Simulation summary

Calculations on Bi2O6Ra [#162] with DFT-HSE06 yield a mean atomic volume of 18.0 Å^3/atom.
Calculations on Al5GaIn5S17ScTe [#1] with DFT-HSE06 yield a mean atomic volume of 24.9 Å^3/atom.
With DFT-r2SCAN, we obtain for CeTbSe3 [Pnma] a mean atomic volume of 26.0 Å^3/atom.
Calculations on As17Nb24S10 [#8] with DFT-r2SCAN yield a mean atomic volume of 17.8 Å^3/atom.